- Mg$_2$GeS$_4$ (space group Fd$\bar{3}$m): PBEsol formation enthalpy -0.93 eV atom⁻¹